First-principles data

Calculations on InNbP2O8 (space group C2/m) (external pressure of 6 GPa) with PET-OMAD-S (machine-learned potential) yield a V/N of 12.9 Å3/atom.
Calculations on BaCaRu2O6 (space group P3m1) with MS-B86bl (remark: doubtful: it includes the strain energy of another functional's geometry) yield a formation energy of -1.63 eV per atom.
With PBEsol, we obtain for MgVH6 (space group R-3m) a magnetic moment per atom of 0.02 Bohr magnetons per atom.
Calculations on Co3CuNi4 (space group Cm) ((001) in-plane biaxial strain of -3%) with HSE06 yield a calculated Eg of 0.00 eV.
Calculations on C10Br8N2 (space group P21/c) (external pressure of 1 GPa) with MACE-MPA-0+D3(BJ) (machine-learned potential) yield a V/N of 20.7 Å3/atom.
With PET-OMAD-S (machine-learned potential), we obtain for wolframite-type GaTaO4 ((010) in-plane biaxial strain of +2%) an E(ε) − E(0) of 8.970 meV/atom and a half-trace of the in-plane stress tensor (compression negative) of 6.697 GPa.
Calculations on Na2BrI (space group Imma) with PBEsol+D3 yield a VRH shear modulus G of 12.03 GPa, an E_Hill of 30.54 GPa, a polycrystalline Poisson's ratio ν (Hill average) of 0.270, a polycrystalline P-wave velocity of 3.218 km s⁻¹ and a speed of sound (shear waves, polycrystal) of 1.807 km s⁻¹.
With HSE06, we obtain for HfZr4C4N (space group I4/mmm) a calculated Eg of 0.00 eV.